[HISS] rhombohedral YBr3 in R-3, 2D sheet, 1 monolayer: ionization potential = 8.88 eV
[HSE] monoclinic ordered Hg0.6Zn0.4Te(100) surface in C2, t_film = 15.0 Å: ionization potential = 5.76 eV
[r2SCAN+rVV10] MgPbS2 in C2/m, (100) surface, 22.5 Å film: ionization potential = 4.56 eV
[GGA-PBEsol] tetragonal GeTe2(110) surface in I-42d, t_film = 8.2 Å: ionization potential = 4.32 eV
[SCAN+rVV10] orthorhombic ScIn2N3(010) surface in Immm, t_film = 4.6 Å: ionization potential = 4.35 eV
[HISS] trigonal Na2LiCoH6(11-20) surface in P-3m1, t_film = 10.0 Å: ionization potential = 6.72 eV
[HSE] tetragonal BeTl2GeTe4(001) surface in I-42m, t_film = 6.5 Å: ionization potential = 4.95 eV
[HSE] rhombohedral ordered MgSe0.5Te0.5(11-20) surface in R3m, t_film = 6.6 Å: ionization potential = 6.23 eV
[HSE] tetragonal K2HgSnSe4(001) surface in I-42m, t_film = 10.4 Å: ionization potential = 5.90 eV
[TASK] monoclinic AcHO2(100) surface in P2_1/m, t_film = 8.7 Å: ionization potential = 4.30 eV
[r²SCAN] Pb2Sn2SSe3 in P4mm, (110) surface, 14.9 Å film: ionization potential = 4.04 eV
[GGA-PBEsol] tetragonal Sr2MnO3F(100) surface in P4/nmm, t_film = 3.8 Å (remark: not the ground state): ionization potential = 3.45 eV
[HSEsol] cubic RhAsTe(001) surface in P2_13, t_film = 12.3 Å: ionization potential = 5.18 eV
[HSE] monoclinic SrPSe3(110) surface in P2_1/c, t_film = 9.2 Å: ionization potential = 4.93 eV
[OFR2] monoclinic La4CoCl5(100) surface in C2/m, t_film = 16.0 Å: ionization potential = 2.50 eV
[HSEsol] monoclinic CsAlSe2(001) surface in C2/c, t_film = 11.1 Å: ionization potential = 5.76 eV
[r²SCAN] orthorhombic SrAu2SnSe4(010) surface in I222, t_film = 11.8 Å: ionization potential = 5.57 eV
[r2SCAN+rVV10] tetragonal Zr2Pt2GaBi(110) surface in I-42d, t_film = 11.2 Å: ionization potential = 4.04 eV
[HISS] rhombohedral SnGeO3 in R-3, 2D sheet, 1 monolayer: ionization potential = 6.58 eV
[PBEsol+D3(BJ)] RbSnCl2I in P21/m, (110) surface, 9.2 Å film: ionization potential = 6.15 eV
[LDA] triclinic Sb2SeTe2 in P-1, 2D sheet, 1 monolayer: ionization potential = 5.30 eV
[HSEsol] ordered InP0.75As0.25, film, in (11-20) orientation,, ~10 Å thick ({110} of the parent cubic lattice), outermost As replaced by Sb: ionization potential = 5.44 eV
[r2SCAN+D3(BJ)] RbScHgBr6 in P312, (11-20) surface, 7.1 Å film: ionization potential = 7.26 eV
[HISS] rhombohedral MgTiN2(11-20) surface in R-3m, t_film = 10.5 Å: ionization potential = 4.91 eV
[SCAN+rVV10] TeSe2 in C2, sheet, 5 layers: ionization potential = 5.19 eV
[HSE] orthorhombic InGa2AsSb2(100) surface in Imm2, t_film = 8.6 Å: ionization potential = 5.13 eV
[r²SCAN] Cs4RuO4 in I4/m, (001) surface, 11.8 Å film (remark: not the ground state): ionization potential = 2.17 eV
[rev-vdW-DF2] rhombohedral SnZnSSe in R3m, 2D sheet, thickness of 2 layers (remark: doubtful): ionization potential = 5.44 eV
[GGA-PBEsol] monoclinic ScBiO3(100) surface in P2_1/c, t_film = 13.0 Å: ionization potential = 5.77 eV
[HISS] monoclinic ordered Mg0.5Cd0.25Zn0.25Se(010) surface in Cm, t_film = 8.3 Å: ionization potential = 6.99 eV
[HISS] tetragonal Li2O(110) surface in P4_2/mnm, t_film = 12.1 Å: ionization potential = 4.53 eV
[GGA-PBEsol] KBrF6 in R-3m, (11-20) surface, 11.5 Å film: ionization potential = 8.44 eV